sapphire (alumina), La at the Al position complexed with H at an interstitial site, charge -1 / r2SCAN meta-GGA / mean Bader charge on 2 Al atoms at 2.6 Å from the defect centre 2.50 e / q_Bader(O) for one atom 2.8 Å from the defect center -1.68 e / q_Bader(O) for one atom 3.2 Å from the defect center -1.63 e / q_Bader(O) for one atom 3.3 Å from the defect center (lower of 2 distinct values at this distance) -1.67 e / Bader charge on a single O atom at 3.3 Å from the defect centre, the higher of 2 distinct values there -1.59 e / q_Bader(Al) for one atom 3.3 Å from the defect center 2.50 e